Simulation summary

YNi2Ga in P6_3/mmc was studied in r²SCAN, where its energy given off on taking up N2 equals 6.19 eV per molecule and its mass that the first step takes up as N2 equals 2.0 %.

CaRh3B2 in P6/mmm was studied in r²SCAN, where its energy given off on taking up N2 equals 2.74 eV per molecule and its mass that the first step takes up as N2 equals 7.6 %.

Within r²SCAN, Mg2In in P-62m is found to have an energy given off on taking up N2 of 4.25 eV per molecule and a mass that the first step takes up as N2 of 5.7 %.

Within r²SCAN, Sc4Os7Ge6 in Im-3m is found to have an energy given off on taking up N2 of 4.81 eV per molecule and a mass that the first step takes up as N2 of 0.7 %.

tetragonal TaNi3 was studied in r²SCAN, where its energy given off on taking up N2 equals 2.70 eV per molecule and its mass that the first step takes up as N2 equals 3.9 %.

Mn6Co5Ga in Cmmm was studied in r²SCAN, where its energy given off on taking up N2 equals 2.01 eV per molecule and its mass that the first step takes up as N2 equals 5.1 %.

Within r²SCAN, CaPt3Al2 in P6/mmm is found to have an energy given off on taking up N2 of 3.61 eV per molecule and a mass that the first step takes up as N2 of 1.0 %.

YNiIn2 in Cmcm was studied in r²SCAN, where its energy given off on taking up N2 equals 4.91 eV per molecule and its mass that the first step takes up as N2 equals 2.2 %.

Within r²SCAN, LaNi4Ga in P-6m2 is found to have an energy given off on taking up N2 of 3.60 eV per molecule and a mass that the first step takes up as N2 of 2.8 %.